Relaxed structures from a DFT study of a Si vacancy near the interface of HfSiO4 on Si(001)

They can include metastable forms and reference structures, such as a clean host or a free molecule. Learned potentials proposed many of the starting structures, and made any amorphous part.

A periodic cell (H4Hf19O88Si122, charge -2), relaxed in r2SCAN:
233
Lattice="10.8885 0 0 0 10.8885 0 -1.2979 0.0441 32.6726" pbc="T T T"
O 9.285 1.413 0.147
O 1.251 3.922 0.077
O 3.623 6.805 0.074
Si 4.854 5.758 0.44
Si 5.652 10.228 0.448
Si 0.287 5.202 0.471
Si 8.142 2.482 0.643
Si 7.464 8.635 0.642
Si 10.385 0.329 0.708
Si 2.575 7.911 0.725
Si 2.322 2.868 0.77
Si 6.518 1.22 1.777
Si 9.367 4.16 1.751
Si 6.485 6.852 1.809
Si 3.886 4.138 1.923
Si 3.872 9.511 1.863
Si 9.224 9.553 1.904
Si 1.082 1.393 2.062
Si 1.14 6.711 2.071
Si 7.931 5.47 3.111
Si 5.236 2.67 3.172
Si 10.6 8.157 3.246
Si 7.891 0.011 3.303
Si 10.622 2.825 3.316
Si 5.156 8.134 3.3
Si 2.509 10.868 3.255
Si 2.544 5.418 3.406
Si 6.612 4.064 4.526
Si 3.855 1.366 4.604
Si 9.266 1.405 4.635
Si 9.239 6.797 4.593
Si 1.126 9.505 4.601
Si 6.538 9.513 4.647
Si 1.126 4.085 4.713
Si 3.859 6.811 4.731
Si -0.231 0.009 5.954
Si 2.498 2.695 6.013
Si 7.922 2.747 5.998
Si 5.27 5.41 5.969
Si 10.627 5.472 6
Si 7.908 8.147 5.991
Si 2.462 8.181 6.035
Si 5.191 10.894 6
Si 3.894 4.068 7.334
Si 9.298 9.517 7.318
Si 1.131 1.334 7.366
Si 6.572 1.362 7.357
Si 9.285 4.101 7.376
Si 1.096 6.816 7.383
Si 6.582 6.778 7.384
Si 3.841 9.538 7.393
Si -0.23 2.721 8.71
Si 5.228 2.723 8.73
Si 2.538 5.457 8.674
Si -0.271 8.175 8.741
Si 5.218 8.155 8.741
Si 7.933 10.852 8.694
Si 7.937 5.443 8.777
Si 2.478 10.888 8.763
Si 9.272 1.339 10.046
Si 1.181 4.105 10.018
Si 3.886 1.362 10.094
Si 6.563 4.084 10.138
Si 3.844 6.812 10.113
Si 1.114 9.496 10.103
Si 6.579 9.521 10.12
Si 9.245 6.846 10.155
Si 7.912 2.65 11.447
Si 2.538 2.763 11.403
Si -0.152 5.487 11.363
Si -0.268 10.868 11.412
Si 5.21 5.468 11.513
Si 2.553 8.224 11.488
Si 5.176 10.831 11.481
Si 7.851 8.158 11.604
Si 1.24 1.281 12.649
Si 9.475 3.976 12.597
Si 1.171 6.825 12.801
Si 6.543 1.289 12.867
Si 3.87 4.094 12.86
Si 4.121 9.28 12.914
Si 9.27 9.569 12.867
Si 6.554 6.689 13.034
Si -0.086 2.653 13.949
Si 2.661 10.835 13.928
Si 8.14 5.26 13.95
Si -0.195 8.197 14.148
Si 5.24 2.735 14.229
Si 2.501 5.473 14.214
Si 7.881 10.848 14.307
Si 9.34 1.489 15.307
Si 1.112 4.017 15.399
Si 5.905 6.465 15.418
Si 9.205 6.841 15.358
Si 1.249 9.653 15.356
Si 3.765 1.337 15.486
Si 6.67 4.187 15.458
Si 3.654 6.588 15.967
Si 7.157 10.012 16.404
Si -0.433 5.318 16.548
Si -0.062 0.244 16.604
Si 7.428 7.715 16.699
Si 8.358 3.073 16.771
Si 2.766 8.603 16.819
Si 2.112 2.453 16.864
Si 5.024 10.796 16.866
H 3.537 5.667 17.145
O 9.411 4.258 17.249
O 0.971 1.311 17.42
O 3.893 9.667 17.599
H 10.152 10.311 17.632
O 0.387 6.183 17.665
O 5.204 0.987 18.129
O 8.155 2.187 18.105
O 7.521 7.334 18.339
O 2.007 8.336 18.276
O 2.431 3.017 18.364
Hf 0.53 7.228 19.263
Si 4.681 1.068 19.624
O 3.055 0.681 19.682
O 9.815 8.602 19.706
O -0.396 0.503 19.82
Hf 3.113 9.454 19.815
Hf 8.767 1.792 19.922
Hf 1.45 2.131 19.886
O 9.746 5.929 19.944
O -0.199 3.292 20.07
O 4.089 7.786 20.098
O 4.244 5.093 20.22
Hf 8.141 7.293 20.202
O 7.455 0.439 20.274
O 5.003 2.488 20.301
O 1.868 6.323 20.317
O 1.18 9.263 20.342
O 5.133 10.58 20.441
O 8.256 3.7 20.484
Si -0.326 9.881 20.46
Si 9.667 4.438 20.668
Si 3.441 6.42 20.713
Si 4.123 3.676 20.998
O 2.585 3.219 21.067
O 7.497 8.986 21.146
Si 6.561 10.383 21.364
O 6.98 6.255 21.592
O 1.306 0.991 21.885
O 3.11 9.797 22.049
O -0.74 9.948 22.026
O 9.257 1.715 22.118
O 9.981 4.782 22.232
O 3.553 6.6 22.301
O 9.229 7.387 22.288
O 4.793 3.96 22.489
O 6.867 0.53 22.627
O 5.685 9.254 22.554
Si 2.599 0.335 22.689
O 3.777 1.388 22.911
Si 7.928 1.663 23.107
Hf 7.297 8.024 23.09
Si 9.62 6.068 23.156
Hf -0.254 0.427 23.266
Hf 6.478 5.095 23.251
Hf 4.067 8.236 23.269
O 7.141 3.059 23.363
O 5.699 6.98 23.839
O 8.209 5.864 23.973
O 2.023 8.012 23.997
O 1.796 0.038 24.085
Hf 4.624 2.681 24.148
O -0.022 6.226 24.159
O 8.82 0.996 24.344
O 7.821 9.102 24.612
Si 1.29 6.832 24.857
O -0.281 10.033 24.922
O 5.653 1.256 25.006
O 5.618 4.42 25.163
O 2.385 5.673 25.193
O 3.931 9.2 25.157
O 3.059 3.139 25.293
Hf 1.697 9.448 25.674
Hf 8.812 10.299 25.749
Si 2.535 4.392 26.174
O 0.924 7.694 26.18
Si 5.882 1.075 26.569
Si 4.492 9.249 26.682
O 7.418 0.653 26.916
O 9.812 1.165 26.943
O 1.081 4.241 26.916
O 5.627 8.146 27.049
O 5.034 10.709 27.083
Hf 5.706 4.414 27.173
O 1.197 10.632 27.19
O 5.608 2.483 27.283
O 3.586 4.624 27.425
O 8.971 9.17 27.383
O 3.142 9.079 27.538
O 7.628 4.696 27.715
Si 0.192 0.761 27.804
O 1.119 1.994 28.395
O 5.199 6.12 28.642
Si 5.798 7.632 28.604
Hf 8.399 1.067 28.66
Hf 0.603 4.079 28.761
O 9.572 3.19 28.871
Si 8.478 8.871 28.883
Si 8.646 4.58 28.966
O -0.923 5.593 29.044
O 7.387 7.659 28.965
O 3.53 0.827 29.063
O -0.593 0.272 29.171
O 7.84 10.239 29.462
Si 2.3 1.677 29.574
O 5.243 3.776 29.564
O 1.621 5.699 29.632
O 4.917 8.545 29.584
Hf 3.691 5.024 29.694
Hf 3.356 9.756 29.662
O 7.177 2.055 29.772
O -1.084 8.482 29.805
O 2.405 3.291 29.878
O 1.622 8.759 29.925
O 7.724 4.535 30.311
Si 6.556 3.378 30.429
Hf 0.181 6.992 30.398
O 1.567 0.657 30.61
Hf 0.196 10.078 30.735
O 3.986 5.372 31.583
O 3.866 10.24 31.565
O -0.927 6.063 31.724
H 6.595 8.274 31.946
O 6.151 3.169 31.971
O 0.419 8.397 32.054
O -1.023 10.764 32.055
H 1.733 2.212 32.35

A periodic cell (H4Hf19O88Si122), relaxed in HSE06:
233
Lattice="10.8885 0 0 0 10.8885 0 -1.2979 0.0441 32.6726" pbc="T T T"
O 1.164 3.861 0.087
O 3.564 6.737 0.103
O 9.22 1.342 0.152
Si 0.23 5.159 0.465
Si 4.801 5.702 0.459
Si 5.609 10.171 0.474
Si 8.089 2.422 0.635
Si 7.395 8.563 0.649
Si 10.328 0.266 0.697
Si 2.531 7.857 0.74
Si 2.239 2.806 0.758
Si 9.306 4.101 1.738
Si 6.464 1.159 1.769
Si 6.42 6.784 1.817
Si 3.818 4.062 1.9
Si 3.824 9.443 1.875
Si 9.164 9.483 1.881
Si 1.011 1.328 2.058
Si 1.079 6.654 2.067
Si 5.157 2.589 3.145
Si 7.853 5.389 3.094
Si 10.52 8.081 3.223
Si 2.431 10.789 3.235
Si 10.544 2.756 3.294
Si 5.084 8.045 3.293
Si 7.827 10.821 3.275
Si 2.474 5.334 3.374
Si 6.528 3.978 4.495
Si 3.777 1.284 4.569
Si 9.193 1.324 4.598
Si 9.155 6.718 4.559
Si 1.044 9.423 4.569
Si 6.467 9.427 4.601
Si 1.055 4.009 4.672
Si 3.78 6.713 4.704
Si 7.838 2.655 5.946
Si 5.172 5.301 5.939
Si 10.542 5.385 5.939
Si 7.816 8.063 5.946
Si 5.108 10.79 5.935
Si 10.572 10.812 5.911
Si 2.408 2.606 5.961
Si 2.373 8.079 5.982
Si 6.489 1.246 7.271
Si 1.04 1.253 7.308
Si 3.785 3.954 7.302
Si 9.214 4.004 7.303
Si 0.994 6.725 7.319
Si 6.485 6.684 7.318
Si 3.75 9.438 7.317
Si 9.197 9.44 7.263
Si 5.13 2.552 8.639
Si 2.389 5.339 8.611
Si 7.847 10.783 8.642
Si -0.325 2.622 8.657
Si 7.856 5.341 8.667
Si 5.112 8.055 8.663
Si 10.506 8.084 8.656
Si 2.382 10.781 8.67
Si 3.796 1.191 10.026
Si 9.189 1.26 10.018
Si 6.508 3.909 9.951
Si 1.06 3.982 9.996
Si 3.715 6.695 9.992
Si 9.161 6.73 10.046
Si 0.97 9.446 9.994
Si 6.508 9.405 10.02
Si 5.117 5.254 11.222
Si 2.459 2.603 11.31
Si -0.333 5.356 11.324
Si 2.305 8.074 11.315
Si 7.824 2.589 11.395
Si 5.135 10.688 11.418
Si -0.366 10.791 11.393
Si 7.793 8.053 11.465
Si 1.105 1.262 12.637
Si 3.823 3.954 12.666
Si 9.214 4.006 12.678
Si 6.353 6.569 12.674
Si 0.987 6.711 12.707
Si 3.731 9.277 12.731
Si 6.443 1.228 12.779
Si 9.185 9.44 12.826
Si -0.12 2.769 13.923
Si 2.645 5.551 13.902
Si 4.463 7.298 13.909
Si 7.784 5.315 14.04
Si 2.481 10.807 14.002
Si 5.157 2.658 14.15
Si -0.308 8.081 14.176
Si 7.836 10.848 14.183
Si 9.401 1.379 15.216
Si 1.199 4.206 15.342
Si 8.964 6.811 15.405
Si 1.279 9.419 15.42
Si 3.676 1.373 15.455
Si 6.624 3.909 15.552
Si 5.167 7.931 15.986
Si 6.674 9.835 16.028
H 5.754 4.768 16.412
Si -0.038 0.119 16.523
Si -0.482 5.362 16.513
Si 8.467 2.892 16.737
Si 2.024 2.501 16.814
Si 7.347 7.786 16.947
Si 3.097 8.721 16.924
Si 4.955 0.189 16.996
O 9.493 4.136 17.111
O 0.93 1.299 17.155
O 0.273 6.276 17.624
H 10.102 10.341 17.616
O 3.835 10.026 17.791
O 8.315 2.055 18.092
O 5.322 1.208 18.221
O 2.326 8.157 18.24
O 2.324 2.977 18.334
O 7.591 7.445 18.517
Hf 0.689 7.282 19.221
Si 4.817 1.206 19.745
O 9.975 8.632 19.739
O -0.266 0.556 19.822
O 3.203 0.841 19.826
Hf 3.298 9.576 19.945
Hf 8.897 1.815 19.967
O 9.891 5.979 20.02
Hf 1.588 2.255 20.068
O -0.076 3.36 20.188
O 4.219 7.883 20.195
O 1.335 9.347 20.18
O 7.581 0.467 20.322
O 4.417 5.203 20.293
O 2 6.364 20.292
O 5.171 2.613 20.412
O 8.375 3.736 20.432
Hf 8.307 7.338 20.376
Si -0.171 9.935 20.449
O 5.266 10.677 20.486
Si 9.755 4.491 20.733
Si 3.551 6.503 20.76
O 2.748 3.383 21.129
Si 4.296 3.807 21.097
O 7.641 9.053 21.257
Si 6.688 10.442 21.443
O 7.128 6.295 21.693
O 1.413 1.094 21.947
O -0.508 9.975 22.022
O 9.372 1.731 22.129
O 3.188 9.887 22.086
O 9.963 4.82 22.313
O 3.592 6.672 22.345
O 9.338 7.453 22.366
O 4.918 4.048 22.6
O 5.778 9.321 22.593
O 6.97 0.628 22.671
Si 2.694 0.421 22.754
O 3.857 1.48 22.953
Si 8.062 1.735 23.144
Si 9.7 6.127 23.238
Hf 7.381 8.081 23.186
Hf -0.151 0.453 23.315
Hf 4.167 8.279 23.331
O 7.364 3.169 23.392
Hf 6.618 5.121 23.384
O 5.769 7.04 23.886
O 1.878 0.1 24.13
O 8.304 6.002 24.093
O 2.126 8.055 24.062
O 0.097 6.247 24.179
Hf 4.622 2.772 24.252
O 8.948 1.055 24.368
O 7.877 9.202 24.664
Si 1.377 6.878 24.908
O 5.695 1.349 25.034
O -0.204 10.077 24.95
O 5.686 4.452 25.219
O 4.01 9.268 25.181
O 2.455 5.719 25.271
O 3.048 3.18 25.362
Hf 1.77 9.487 25.731
Hf 8.897 10.368 25.807
Si 2.542 4.435 26.248
O 0.973 7.743 26.21
Si 5.933 1.129 26.592
Si 4.553 9.301 26.71
O 7.471 0.721 26.928
O -1.035 1.193 26.989
O 1.089 4.284 26.967
O 5.651 8.173 27.081
O 5.104 10.753 27.102
O 1.213 10.643 27.246
O 5.626 2.522 27.31
Hf 5.734 4.45 27.262
O 8.995 9.212 27.417
O 3.601 4.642 27.488
O 3.181 9.143 27.532
O 7.65 4.71 27.782
Si 0.222 0.78 27.858
O 1.148 2.015 28.43
Si 5.808 7.667 28.638
Hf 8.423 1.096 28.7
O 5.206 6.157 28.679
Hf 0.612 4.084 28.807
O 9.584 3.192 28.929
Si 8.49 8.9 28.909
Si 8.66 4.577 29.032
O 7.394 7.696 28.995
O 3.561 0.847 29.101
O -0.913 5.588 29.093
O -0.575 0.3 29.215
O 7.86 10.267 29.488
Si 2.327 1.688 29.606
O 5.271 3.821 29.567
O 4.915 8.58 29.6
Hf 3.687 5.039 29.725
O 1.622 5.701 29.671
Hf 3.35 9.778 29.689
O 7.174 2.07 29.785
O -1.075 8.492 29.825
O 2.421 3.299 29.921
O 1.622 8.761 29.944
O 7.737 4.526 30.373
Hf 0.168 6.987 30.425
Si 6.554 3.381 30.452
O 1.595 0.639 30.613
Hf 0.204 10.071 30.754
O 3.973 5.345 31.619
O 3.834 10.215 31.599
O -0.945 6.045 31.745
O 6.11 3.134 31.975
H 6.51 8.194 31.953
O 0.407 8.377 32.07
O -1.042 10.728 32.068
H 1.629 2.146 32.332

A periodic cell (H4Hf19O88Si122, charge -1, net moment 1 μB), relaxed in HSE06:
233
Lattice="10.8885 0 0 0 10.8885 0 -1.2979 0.0441 32.6726" pbc="T T T"
O 9.233 1.359 0.15
O 1.179 3.878 0.084
O 3.573 6.753 0.095
Si 0.238 5.171 0.47
Si 4.809 5.717 0.456
Si 5.616 10.187 0.466
Si 8.1 2.436 0.638
Si 7.408 8.583 0.647
Si 10.338 0.281 0.7
Si 2.538 7.871 0.738
Si 2.253 2.824 0.76
Si 9.316 4.116 1.742
Si 6.474 1.174 1.77
Si 6.433 6.802 1.812
Si 3.83 4.081 1.905
Si 3.832 9.462 1.869
Si 9.174 9.501 1.887
Si 1.024 1.345 2.058
Si 1.089 6.669 2.068
Si 7.867 5.41 3.097
Si 5.172 2.609 3.151
Si 10.534 8.101 3.23
Si 2.446 10.809 3.238
Si 10.559 2.774 3.297
Si 5.098 8.067 3.288
Si 7.838 10.84 3.281
Si 2.488 5.355 3.38
Si 6.543 4 4.501
Si 3.791 1.304 4.576
Si 9.207 1.344 4.603
Si 9.17 6.738 4.567
Si 1.06 9.444 4.575
Si 6.479 9.445 4.607
Si 1.068 4.028 4.678
Si 3.799 6.738 4.704
Si 5.189 5.33 5.944
Si 5.123 10.811 5.944
Si 10.588 10.835 5.918
Si 2.423 2.628 5.971
Si 7.855 2.678 5.954
Si 10.559 5.405 5.95
Si 2.395 8.103 5.988
Si 7.831 8.083 5.955
Si 1.056 1.274 7.322
Si 6.504 1.27 7.279
Si 3.801 3.986 7.306
Si 9.23 4.024 7.317
Si 1.021 6.745 7.324
Si 6.504 6.706 7.332
Si 3.767 9.462 7.332
Si 9.216 9.461 7.271
Si 5.146 2.587 8.638
Si 2.412 5.366 8.629
Si 7.864 10.806 8.648
Si -0.305 2.646 8.674
Si 7.873 5.361 8.684
Si 5.127 8.075 8.677
Si 10.536 8.105 8.656
Si 2.398 10.807 8.688
Si 3.814 1.236 10.028
Si 9.204 1.28 10.028
Si 6.517 3.934 9.97
Si 1.081 4.009 10.016
Si 3.736 6.718 10.021
Si 9.195 6.754 10.047
Si 6.526 9.431 10.028
Si 0.994 9.459 10.012
Si 2.485 2.643 11.336
Si 5.137 5.284 11.256
Si -0.302 5.388 11.348
Si 2.335 8.095 11.346
Si 7.838 2.612 11.401
Si 5.15 10.739 11.405
Si -0.347 10.808 11.395
Si 7.833 8.074 11.453
Si 1.12 1.278 12.637
Si 3.826 4.007 12.714
Si 9.232 4.023 12.683
Si 6.407 6.61 12.669
Si 1.035 6.719 12.749
Si 3.769 9.335 12.723
Si 6.459 1.251 12.787
Si 9.204 9.458 12.83
Si 4.488 7.329 13.844
Si -0.133 2.754 13.923
Si 7.806 5.335 14.031
Si 2.672 5.59 13.998
Si 2.492 10.827 13.991
Si 5.161 2.67 14.155
Si -0.294 8.095 14.177
Si 7.837 10.847 14.185
Si 9.396 1.381 15.218
Si 1.177 4.172 15.323
Si 8.985 6.816 15.407
Si 1.289 9.435 15.414
Si 3.672 1.38 15.458
Si 6.628 3.931 15.539
Si 5.16 7.916 15.946
Si 6.663 9.82 16.003
H 5.763 4.794 16.402
Si -0.035 0.125 16.525
Si -0.481 5.339 16.503
Si 8.456 2.904 16.726
Si 2.004 2.496 16.807
Si 7.335 7.776 16.916
Si 3.09 8.681 16.896
Si 4.95 0.166 16.973
O 9.468 4.147 17.137
O 0.932 1.282 17.22
O 0.281 6.253 17.623
H 10.098 10.322 17.6
O 3.841 9.992 17.779
O 8.288 2.062 18.084
O 5.307 1.186 18.209
O 2.324 2.99 18.326
O 2.326 8.164 18.257
O 7.566 7.444 18.501
Hf 0.673 7.275 19.202
Si 4.79 1.185 19.724
O 9.952 8.622 19.729
O -0.294 0.55 19.818
O 3.176 0.818 19.807
Hf 8.87 1.814 19.946
Hf 3.27 9.55 19.89
Hf 1.559 2.233 20.016
O 9.864 5.971 20.007
O -0.105 3.345 20.167
O 4.192 7.87 20.234
O 1.309 9.345 20.176
O 7.56 0.462 20.314
O 4.376 5.188 20.291
O 1.965 6.358 20.3
Hf 8.285 7.334 20.344
O 5.137 2.593 20.399
O 8.349 3.73 20.437
Si -0.196 9.927 20.438
O 5.243 10.662 20.475
Si 9.735 4.483 20.718
Si 3.514 6.485 20.771
O 2.711 3.351 21.111
Si 4.255 3.783 21.08
O 7.617 9.043 21.241
Si 6.664 10.434 21.425
O 7.104 6.288 21.678
O 1.387 1.079 21.933
O -0.54 9.965 22.012
O 9.35 1.726 22.126
O 3.166 9.872 22.074
O 9.957 4.812 22.298
O 3.556 6.638 22.36
O 9.313 7.443 22.36
O 4.887 4.032 22.582
O 5.759 9.312 22.585
Si 2.67 0.405 22.733
O 6.948 0.613 22.661
O 3.832 1.464 22.95
Si 8.035 1.724 23.132
Si 9.677 6.115 23.224
Hf 7.357 8.073 23.166
Hf -0.174 0.449 23.293
Hf 4.134 8.274 23.299
O 7.324 3.153 23.381
Hf 6.59 5.118 23.351
O 5.747 7.029 23.864
O 2.094 8.051 24.047
O 1.857 0.089 24.115
O 8.28 5.975 24.077
Hf 4.611 2.759 24.231
O 0.068 6.238 24.177
O 8.92 1.046 24.36
O 7.861 9.18 24.659
Si 1.351 6.873 24.896
O -0.224 10.072 24.939
O 5.685 1.342 25.026
O 5.668 4.446 25.209
O 3.989 9.249 25.166
O 2.434 5.718 25.262
O 3.041 3.178 25.35
Hf 1.748 9.484 25.71
Hf 8.877 10.358 25.789
Si 2.535 4.432 26.235
O 0.953 7.739 26.201
Si 5.919 1.121 26.583
Si 4.534 9.291 26.693
O 7.455 0.709 26.925
O -1.049 1.192 26.981
O 1.084 4.279 26.962
O 5.638 8.168 27.069
O 5.086 10.744 27.085
Hf 5.725 4.443 27.241
O 1.207 10.649 27.227
O 5.617 2.514 27.306
O 8.989 9.213 27.411
O 3.595 4.641 27.476
O 3.168 9.136 27.525
Si 0.212 0.779 27.844
O 7.642 4.706 27.767
O 1.136 2.013 28.424
Si 5.8 7.662 28.625
Hf 8.415 1.091 28.689
O 5.202 6.151 28.669
Hf 0.605 4.085 28.801
O 9.577 3.192 28.917
Si 8.485 8.899 28.901
Si 8.653 4.577 29.017
O 7.387 7.695 28.981
O 3.55 0.846 29.089
O -0.92 5.588 29.084
O -0.581 0.295 29.204
O 7.854 10.264 29.484
Si 2.317 1.687 29.598
O 5.262 3.815 29.567
O 4.91 8.574 29.59
Hf 3.685 5.038 29.72
O 1.617 5.701 29.666
Hf 3.348 9.777 29.681
O 7.172 2.07 29.778
O -1.081 8.49 29.82
O 2.414 3.298 29.91
O 1.619 8.766 29.938
Si 6.552 3.381 30.447
O 7.73 4.529 30.358
Hf 0.165 6.988 30.423
O 1.587 0.643 30.61
Hf 0.198 10.073 30.75
O 3.97 5.354 31.61
O 3.841 10.224 31.587
O -0.946 6.052 31.742
O 6.119 3.14 31.973
H 6.528 8.22 31.95
O 0.408 8.382 32.064
O -1.039 10.738 32.064
H 1.646 2.169 32.332

A periodic cell (H4Hf19O88Si122, charge -2), relaxed in HSE06:
233
Lattice="10.8885 0 0 0 10.8885 0 -1.2979 0.0441 32.6726" pbc="T T T"
O 1.185 3.902 0.115
O 3.58 6.78 0.108
O 9.247 1.385 0.176
Si 0.242 5.195 0.492
Si 4.814 5.739 0.461
Si 5.613 10.209 0.478
Si 10.348 0.303 0.724
Si 8.109 2.461 0.658
Si 2.54 7.893 0.75
Si 7.414 8.616 0.671
Si 2.263 2.851 0.791
Si 6.476 1.202 1.79
Si 9.32 4.143 1.768
Si 6.438 6.831 1.829
Si 3.836 4.115 1.932
Si 3.835 9.486 1.891
Si 9.178 9.534 1.92
Si 1.031 1.371 2.084
Si 1.093 6.697 2.09
Si 7.875 5.446 3.124
Si 5.181 2.645 3.179
Si 10.567 2.803 3.328
Si 5.112 8.102 3.319
Si 10.543 8.134 3.259
Si 2.456 10.841 3.268
Si 7.842 10.877 3.312
Si 2.493 5.389 3.413
Si 6.549 4.042 4.532
Si 3.797 1.342 4.609
Si 9.21 1.382 4.641
Si 9.178 6.774 4.6
Si 1.067 9.481 4.608
Si 1.071 4.059 4.719
Si 3.81 6.774 4.735
Si 6.489 9.489 4.653
Si 2.431 2.662 6.018
Si 7.859 2.726 5.99
Si 5.199 5.368 5.987
Si 10.564 5.446 5.993
Si 2.412 8.148 6.018
Si 7.849 8.122 6.001
Si 5.132 10.866 5.993
Si 10.596 10.874 5.958
Si 6.502 1.345 7.338
Si 9.237 9.501 7.324
Si 1.062 1.307 7.376
Si 3.812 4.022 7.356
Si 9.221 4.074 7.364
Si 1.048 6.786 7.353
Si 6.509 6.753 7.379
Si 3.773 9.511 7.373
Si -0.303 2.699 8.71
Si 5.149 2.657 8.738
Si 2.434 5.413 8.675
Si 7.867 5.411 8.749
Si 5.129 8.129 8.723
Si -0.295 8.152 8.702
Si 7.86 10.856 8.678
Si 2.414 10.844 8.756
Si 9.199 1.328 10.048
Si 1.09 4.06 10.049
Si 3.802 1.288 10.12
Si 6.478 4.049 10.097
Si 3.754 6.769 10.082
Si 9.241 6.804 10.063
Si 1.055 9.469 10.111
Si 6.511 9.502 10.07
Si 7.819 2.647 11.431
Si 2.482 2.731 11.414
Si 5.119 5.426 11.446
Si -0.257 5.456 11.387
Si 7.884 8.157 11.419
Si -0.332 10.857 11.403
Si 2.387 8.08 11.495
Si 5.131 10.77 11.513
Si 9.261 4.046 12.642
Si 1.112 1.31 12.665
Si 6.5 6.819 12.76
Si 9.207 9.531 12.816
Si 6.444 1.313 12.861
Si 3.732 4.135 12.857
Si 1.077 6.697 12.893
Si 3.805 9.331 12.917
Si -0.23 2.719 13.939
Si 7.875 5.371 13.976
Si 2.412 10.841 14.064
Si 5.108 2.757 14.201
Si -0.317 8.164 14.152
Si 7.817 10.856 14.227
Si 2.596 5.585 14.344
Si 5.188 7.988 14.411
Si 9.221 1.511 15.286
Si 1.055 4.093 15.329
Si 9.039 6.846 15.378
Si 3.63 1.399 15.485
Si 6.487 4.206 15.501
Si 1.08 9.543 15.481
Si 6.492 9.542 15.723
Si 5.419 6.272 16.078
Si -0.522 5.333 16.505
Si -0.215 0.248 16.573
Si 2.955 8.528 16.707
Si 1.944 2.49 16.819
Si 8.256 3.082 16.763
Si 7.276 7.577 16.849
Si 4.886 10.896 16.863
H 4.381 6.098 17.125
O 9.324 4.26 17.193
O 0.848 1.312 17.322
O 0.279 6.205 17.626
H 9.892 10.446 17.63
O 3.817 9.85 17.672
O 5.356 0.983 18.116
O 8.137 2.178 18.097
O 2.216 8.174 18.216
O 2.326 3.01 18.315
O 7.601 7.463 18.468
Hf 0.654 7.252 19.18
Si 4.783 1.094 19.613
O 3.159 0.745 19.682
O 9.933 8.606 19.714
Hf 3.223 9.47 19.72
O -0.332 0.532 19.812
Hf 8.829 1.816 19.909
Hf 1.522 2.159 19.931
O 9.833 5.942 19.997
O -0.136 3.304 20.128
O 4.166 7.815 20.141
O 4.336 5.13 20.239
O 1.289 9.335 20.186
O 7.538 0.45 20.288
O 5.099 2.529 20.264
O 1.939 6.326 20.29
Hf 8.277 7.326 20.299
Si -0.217 9.907 20.424
O 5.222 10.61 20.436
O 8.327 3.713 20.474
Si 9.729 4.456 20.706
Si 3.499 6.446 20.718
Si 4.225 3.705 20.992
O 2.689 3.254 21.056
O 7.598 9.025 21.217
Si 6.635 10.409 21.386
O 7.075 6.276 21.647
O 1.37 1.022 21.889
O 3.159 9.817 22.048
O -0.58 9.939 21.999
O 9.32 1.705 22.108
O 9.988 4.787 22.282
O 3.577 6.62 22.309
O 9.292 7.412 22.354
O 4.878 3.96 22.494
O 6.917 0.581 22.632
O 5.742 9.282 22.566
Si 2.652 0.345 22.686
O 3.81 1.41 22.931
Si 8.001 1.694 23.107
Hf 7.333 8.047 23.133
Si 9.66 6.08 23.207
Hf -0.195 0.432 23.255
Hf 6.554 5.104 23.282
Hf 4.101 8.262 23.257
O 7.269 3.11 23.365
O 5.732 6.999 23.839
O 8.255 5.903 24.038
O 2.063 8.019 24.02
O 1.833 0.051 24.076
Hf 4.613 2.72 24.165
O 0.033 6.213 24.19
O 8.886 1.013 24.339
O 7.848 9.134 24.651
Si 1.329 6.848 24.884
O -0.244 10.054 24.92
O 5.68 1.326 25.014
O 5.645 4.427 25.177
O 2.419 5.698 25.246
O 3.949 9.217 25.166
O 3.055 3.162 25.313
Hf 1.718 9.472 25.67
Hf 8.853 10.33 25.76
Si 2.543 4.406 26.207
O 0.947 7.723 26.189
Si 5.906 1.108 26.57
Si 4.504 9.282 26.69
O 7.436 0.672 26.919
O 1.095 4.25 26.947
O -1.064 1.181 26.971
O 5.627 8.176 27.072
O 5.045 10.747 27.065
Hf 5.721 4.431 27.19
O 1.206 10.655 27.188
O 5.637 2.503 27.305
O 8.986 9.202 27.403
O 3.6 4.619 27.455
O 3.16 9.12 27.553
O 7.636 4.707 27.747
Si 0.204 0.766 27.825
O 1.121 1.999 28.425
Si 5.793 7.651 28.619
Hf 8.407 1.075 28.671
O 5.197 6.138 28.653
Hf 0.604 4.08 28.784
O 9.573 3.193 28.893
Si 8.481 8.888 28.892
Si 8.647 4.576 28.995
O 7.382 7.685 28.973
O 3.524 0.828 29.105
O -0.923 5.587 29.077
O -0.586 0.274 29.186
O 7.85 10.252 29.478
Si 2.294 1.678 29.606
O 5.253 3.797 29.587
O 4.909 8.55 29.606
Hf 3.691 5.025 29.713
O 1.613 5.697 29.658
Hf 3.348 9.756 29.684
O 7.183 2.061 29.783
O -1.089 8.482 29.822
O 2.403 3.293 29.902
O 1.608 8.77 29.946
O 7.73 4.528 30.34
Si 6.559 3.375 30.446
Hf 0.165 6.987 30.424
O 1.554 0.661 30.636
Hf 0.183 10.079 30.757
O 3.957 5.367 31.608
O 3.837 10.225 31.597
O -0.942 6.06 31.752
O 6.141 3.152 31.981
H 6.542 8.257 31.976
O 0.406 8.392 32.072
O -1.046 10.746 32.081
H 1.656 2.197 32.361
